1. (20-23) hexagonal Mn2GeC surface (P63/mmc, hexagonal): DFT (PBEsol) specific surface energy 1.88 J/m2
2. Pd6CuCd5 (Immm), (001) surface: DFT (r2SCAN) specific surface energy 1.11 J/m2